DFT results

Compound	Symmetry	System	Theory	Remark	Result
Y4SeS2	R-3m	-	LDA	-	elastic stiffness coefficient c33 136.9 GPa; elastic stiffness coefficient c44 45.66 GPa; Hill-averaged Poisson ratio 0.291
Ti5WMn4	P4/mmm	-	LDA	doubtful: it includes the strain energy of another functional's geometry	heat of formation -0.2 eV atom⁻¹
C4H8N2O3	P21	at 2 GPa	r2SCAN+D3(BJ)	-	hole effective mass (harmonic mean over directions) 2.177 m0
Eu4Sb2O	I4/mmm	+0.8% biaxial strain in the (001) plane	r2SCAN	-	spin polarization P close to the Fermi level 98.51 %; maximum spin magnetic moment on a single atom 6.576 μ_B
MgSnS3	C2/c	-	TASK	-	hole effective mass (harmonic mean over directions) 1.365 m0
Pt5Al	P4/mmm	-	PET-OMat-S (machine-learned potential)	without LO-TO splitting	maximum zone-center phonon frequency (no LO-TO splitting) 337 cm-1
TiNb2Ru4Al	R-3m	+1% biaxial strain in the (0001) plane	r2SCAN+D3(BJ)-ATM	-	density of states within about 0.2 eV of the Fermi energy 0.381 states/eV per atom; strain energy 3.760 meV atom⁻¹; average in-plane stress (σ_xx + σ_yy)/2 (tensile > 0) 4.064 GPa
Fe5Co2Ni	R3m	+3.6% biaxial strain in the (0001) plane	PBEsol	-	mean atomic volume 12 Å³ per atom
La2Pd4Al3Si	P-4m2	+1.6% biaxial strain in the (100) plane	rMS-RPBEl	doubtful	density of states within about 0.2 eV of the Fermi energy 0.623 states/eV per atom
Au3In2	R-3m	-	PET-MAD-S 1.6 (machine-learned potential)	doubtful: it relaxed to a cell whose proportions differ from the given one's by over 8%	energy relative to the P-3m1 phase 53.41 meV atom⁻¹
Ni5Al3	P3m1	spins ferromagnetic	optPBE-vdW	-	density of states within about 0.4 eV of the Fermi energy 1.019 states/eV per atom; spin polarization P close to the Fermi level -33.26 %; maximum spin magnetic moment on a single atom 0.595 μ_B
KHS	Pmm2	-	PET-OMAD-S+D3(BJ) (machine-learned potential)	-	mean atomic volume 19 Å³ per atom